| Formula | System | Method | Remark | Result |
|---|---|---|---|---|
| β-Si3N4(0001) surface with 6.0 NH2/nm² and 6.0 NH/nm² | reaction Hf-N-H* + BCl3 → Hf-N-BCl2* + HCl (next cycle's ligand exchange; following N-H* + HfCl4 → N-HfCl3* + HCl and then N-HfCl3* + NH3 → N-HfCl2(NH2)* + HCl and then N-HfCl2(NH2)* + NH3 → N-HfCl(NH2)2* + HCl and then N-HfCl(NH2)2* + NH3 → N-Hf(NH2)3* + HCl; the grafted Hf is bonded to one N and two NH2 of the surface), 1.50 nm² slab cell | r2SCAN+rVV10 | not checked against measurements | adsorption energy before reaction, E(adsorbed) − E(separated) -2.46 eV; reaction energy after desorption of the gaseous product, relative to the separated reactants -1.68 eV; energy of reaction from isolated reactants to adsorbed products, before any product desorbs -2.24 eV; product desorption energy 0.57 eV |
| an isolated pair of neutral F and Ar atoms | lowest electronic state found, head-on collision, by centre-of-mass energy | scalar-relativistic Hartree-Fock | not checked against measurements | minimum approach distance at an energy of 1000 eV 0.3598 Å; minimum approach distance at an energy of 3000 eV 0.2204 Å |
| the reaction CH3C(O)CHC(CH2)O* → CH2C(O)CHC(CH2)O* + H* on Ru(10-15) | - | optB88-vdW//rev-vdW-DF2 | not checked against measurements | surface reaction energy ΔE, each adsorbate in its own cell -0.61 eV |
| sinoite (Si2ON2) | P_O defect | r²SCAN | - | local magnetic moment on the P atom in charge state 0, within its PAW sphere 0.36 Bohr magnetons |
| a-SiO2 with a surface OH coverage of 4.1 per nm² | reaction O-H* + MoO2Br2 → O-MoO2Br* + HBr at a full inhibitor layer of (dimethylamino)trimethylsilane (bound by SiMe3(NMe2) + H* → SiC3H9* + C2H7N; 2.8 per nm²), less one molecule per cell,, 10 Pa gas pressure, 1.45 nm² cell | transition-state theory on HSE06-D3(BJ)//r2SCAN+rVV10 | not checked against measurements; one patch of a glass that a learned potential made; the slab has a lower form; with estimated vibrations | log10 of the net turnover frequency in s⁻¹ at 250 °C, neglecting competing reactions -2.0; log10 of the net turnover frequency in s⁻¹ at 400 °C, neglecting competing reactions -1.7; log10 of the net turnover frequency in s⁻¹ at 550 °C, neglecting competing reactions -1.4 |
| a-WO3 (4.1 OH/nm², model of W native oxide) vs. a-SiO2 (4.1 OH/nm²) | initial uptake of (ethylcyclopentadienyl)(pyrrolyl)ruthenium with no inhibitor, P_prec = 10 Pa | transition-state theory on optB88-vdW//r2SCAN+rVV10 (no better than guessing on published processes) | r2SCAN+rVV10 missed its lab check on sticking probabilities; first steps on ideal surfaces, not a film's selectivity; one patch of a glass that a learned potential made; the slab has a lower form; this approach missed its lab check on selectivity; uptake on SiO2 is rough | decimal log of the ratio of uptake rates on oxidized W and on SiO2 at 150 °C 0.0; decimal log of the ratio of uptake rates on oxidized W and on SiO2 at 350 °C 2.1 |
| InGaZnO4 with an amorphous structure | O atom (neighbours Ga at 1.86 Å (which has 4 O), Ga at 1.90 Å (4 O), Ga at 2.00 Å (5 O)), undefected host, quenched structure no. 4, broadening width 1 eV, energies corrected to reproduce the experimental peak in ZnO | LAK with a full core hole on r2SCAN geometries | not checked against measurements; a learned potential made the glass | X-ray absorption cross-section σ at O K-edge peak 1 of 2 1.17 Mb; oxygen K-edge photoabsorption cross section at peak 2 of 2 0.83 Mb |
| rhombohedral AlLaO3 | H_i-V_La associate, global-minimum configuration found for each charge state | r²SCAN | rough, as the host's stress is far from linear; not checked against measurements | lowest principal value of the force dipole tensor at defect charge q = -2, Fermi level at the top of the valence band (positive when it dilates the crystal) -5.6 eV; intermediate principal value of the elastic dipole tensor (positive = expansive) for charge state -2, Fermi level at the VBM 2.1 eV; maximum principal elastic dipole, charge -2, EF − E_VBM = 0 (positive for expansion) 5.6 eV |
| clean Al(111) slab | etch step SF6(g) → 3 F (each on 1 Al) + SF3 (near the surface, with no covalent bond to it), where the SF3 is held as a cation (SF6 breaking its S-F bond), lateral cell area of 1.10 nm² | r2SCAN+rVV10 | not checked against measurements | E_ads of the reactant prior to reaction (more negative = stronger binding) -0.19 eV; ΔE from the separated reactants to the product -4.69 eV |
| H at an interstitial site near the interface between (1-100)-oriented 4H-SiC and its SiO2 overlayer | 2.9 Å into the 4H-SiC from interface 1, bonded to 1 C + 1 Si at charge +1, bonded to 3 Si at charge -1 | TASK | one site in one model; a metastable level in HSE06; its depth differs with its charge; the same calculation in HSE06 missed its lab check | (0/-1) charge transition level above the VBM of 4H-SiC 0.97 eV |
| Cl–Si(100)(2×1) with one Si–Cl bond per dimer atom | band of the Si-Cl stretch of Cl bonded to Si (mixed with the motion of the slab's own bonds; the higher in wavenumber of 2 such; one mode per cell), lateral cell size 1.2 nm² | r2SCAN+rVV10 | - | avg. bond length (stretching bonds) 2.057 Å; k∥ (Cartesian, interatomic, along the bond) 14.9 eV/Å²; relative weight of the specified vibration in the band 74 % |
| Al2O3/GaN(0001) stack | Al atom (bonded to 3 O at 1.78 to 1.82 Å and 1 Al at 2.58 Å; 1.8 Å from the defect's centre; 1.9 Å into the amorphous Al2O3 from the interface at the Ga face (0001) of GaN) at an O vacancy (charge 0; 2.7 Å into the amorphous Al2O3 from the interface at the Ga face (0001) of GaN) in a stack | r2SCAN ΔSCF on HSE06 geometries | atoms' shifts narrowly missed their lab check; one small model of the interface; the glass has partly ordered; the frozen core made Al's shifts 12% off in test molecules | aluminum 2p binding energy minus its average over the interior of the amorphous Al2O3 lacking the defect -1.54 eV |
| (Al, F) co-doped rutile TiO2 with 1 Al replacing Ti and 1 F replacing O in 8 formula units | fully strained single-domain (110) epilayer on MoO2, lowest-energy configuration sampled, SG P1, axes as in ideal rutile, a ≤ b, at 0 K and constant strain | DFT-LDA | the same calculation in r2SCAN+rVV10 missed its lab check; the cell is polar, so this may be a frozen ferroelectric's response; r2SCAN+rVV10 missed a lab check of how strain shifts anatase's soft mode; undoped rutile TiO2 comes out much too soft | through-thickness polarization induced by a 1 MV/cm field (polarity with the stronger response) 3.96 μC cm⁻²; out-of-plane Wst at 1 MV/cm (softer field polarity) 1.98 J/cm³ |
| SiBr3I(ads) → SiBr2I(ads) + Br(ads) on Si-terminated tetragonal MoSi2(112) | - | optB88-vdW//rev-vdW-DF2 | the same calculation in rev-vdW-DF2 missed its lab check | TS energy vs. gas-phase reactant -1.07 eV |
| amorphous phase of In-Ga-Zn-O with 1:2:1 cation stoichiometry | O atom (neighbours Ga at 1.86 Å (which has 3 O), Zn at 1.96 Å (4 O), In at 2.17 Å (6 O); 3.42 Å from the defect) at an O vacancy holding one H (charge 0; as H on metal; the missing O was bonded to 2 In and 1 Ga; nearest metals Zn at 1.7 Å, Ga at 1.9 Å, In at 2.4 Å, In at 2.5 Å and In at 3.8 Å) | r²SCAN | not checked against measurements; a learned potential made the glass; it may ionize in a larger cell; this form is never the stable one in HSE06 | ¹⁷O isotropic hyperfine coupling constant -79.0 MHz; principal ¹⁷O hyperfine coupling constant of smallest magnitude -68.0 MHz; intermediate-magnitude ¹⁷O A-tensor principal component -68.0 MHz; ¹⁷O hyperfine principal value (largest in magnitude) -101 MHz |
| amorphous phase of In-Ga-Zn-O with 3:1:1 cation stoichiometry | O atom (bonded to 4 In; 3.99 Å from the defect) at interstitial H (charge +1; as a hydroxyl; nearest metals In at 2.5 Å, In at 2.8 Å, In at 2.9 Å, In at 3.1 Å and In at 3.1 Å) | r²SCAN | such values missed their lab check; a learned potential made the glass | ¹⁷O QCC (C_Q) 2.16 MHz; quadrupolar asymmetry parameter ηQ 0.47 |